Calculated properties

## bare Cu(111), reaction [C4H9S]* + HfCpCl3 → Cl* + [C4H9S]Hf(C5H5)Cl2 (HfCpCl3 = trichloro(cyclopentadienyl)hafnium) at a full inhibitor layer of butanethiol (bound by BuSH → C4H9S* + ½ H2; 6.1 per nm²), less one molecule per cell,, 1.48 nm² cell
r2SCAN+rVV10 results
remark: not checked against measurements
reaction energy (from the separated reactants to the separated products): 0.71 eV

## amorphous In-Ga-Zn oxide (In:Ga:Zn = 2:3:1), Ga atom (bonded to 4 O; 2.92 Å from the defect) at an O vacancy (charge 0; the missing O was bonded to 2 In and 1 Ga; nearest metals In at 2.2 Å, In at 2.3 Å, Ga at 2.9 Å, In at 3.0 Å and Zn at 3.4 Å)
HSE06 on r2SCAN geometries results
remark: such values missed their lab check; a learned potential made the glass; it may ionize in a larger cell
quadrupole coupling C_Q of ⁷¹Ga: -22.3 MHz

## fluorinated α-Al2O3(0001), with 15.3 F per nm², reaction Al* + 3 F* + 2 Hdmae(g) → Al vacancy + AlF(dmae)2(g) + 2 HF(g) (dmae = 2-dimethylaminoethoxide) at a top Al atom (originally bonded to 3 O and 3 F), 1.37 nm² cell
ωB97M-V//r2SCAN+rVV10 results
remark: r2SCAN+rVV10 missed its lab check on which materials etch
overall reaction energy per atom removed: 3.58 eV

## vacuum-separated HfO2 (101) slab containing 8 cation planes and constructed from the non-centrosymmetric orthorhombic structure (space group Pca2_1), P along c, 2 F⁻ adsorbed on the P+ surface and 2 F substituting for O on the P− surface per 36 Å²
r2SCAN+rVV10 results
remark: not checked against measurements; it may have no barrier to the lower form; only metastable
polar displacement in the film's middle as a share of the bulk's (along the bulk's direction): 168 %
polar displacement of the cations relative to the anions in the film's middle (in-plane magnitude): 0.293 Å
polar displacement of the cations relative to the anions in the film's middle (toward the positive face): 0.389 Å

## clean TiN(100), ordered monolayer of the carboxylic acid C13H10O2 (R-COOH → RCOO* + ½ H2, R = biphenyl-4-yl), surface density 4.48 molecules per nm², 2 in each cell
BEEF-vdW on rev-vdW-DF2 geometries results
remark: not checked against measurements
reaction energy per molecule (from the uncoated surface and the gas, negative if favourable): -2.58 eV
work function of the uncoated surface: 3.14 eV

## diamond cubic elemental silicon (Fd-3m, cubic), B(Si)–Fe(i) center, ground-state configuration in each charge state
r2SCAN results
relaxation volume (charge +1, Fermi level at the valence band top): -11.8 Å³
relaxation volume (charge +1, Fermi level at the conduction band bottom): -14.6 Å³
slope of the formation energy with tensile biaxial strain in the (001) plane (charge +1, Fermi level at the valence band top, minimum over orientations): 89 meV/%
slope of the formation energy with tensile biaxial strain in the (001) plane (charge +1, Fermi level at the valence band top, maximum over orientations): 91 meV/%
slope of the formation energy with tensile strain under uniaxial stress along [110] (charge +1, Fermi level at the valence band top, minimum over orientations): 31 meV/%
slope of the formation energy with tensile strain under uniaxial stress along [110] (charge +1, Fermi level at the valence band top, maximum over orientations): 58 meV/%

## aqueous hydrolysis of the Si-O bond of Si(NH2)2(OH)-OSiH3 (SiON cluster model) assisted by H3PO4, associative pathway, 3 additional explicit waters, etchant concentration 1 mol/L
PBE0-D3(BJ)/SMD//B3LYP-D4 results
remark: this method missed its lab check
Gibbs energy of the eighth intermediate relative to the separated reactants (adduct, 25 °C): -18.6 kJ/mol
Gibbs energy of the ninth transition state relative to the separated reactants (Si-O breaks, 25 °C): -5.6 kJ/mol
Gibbs energy of the product complex relative to the separated reactants (25 °C): -54.5 kJ/mol

## cyclo[CH(SiI3)CHCHCHCH] adsorbed on Ru/Si-terminated CsCl-type RuSi(110)
r2SCAN+rVV10//rev-vdW-DF2 results
remark: the same calculation in rev-vdW-DF2 missed its lab check on binding energies
harmonic free energy of adsorption at 10 Pa (200 °C): -0.11 eV
harmonic free energy of adsorption at 10 Pa (300 °C): 0.21 eV
harmonic free energy of adsorption at 10 Pa (400 °C): 0.54 eV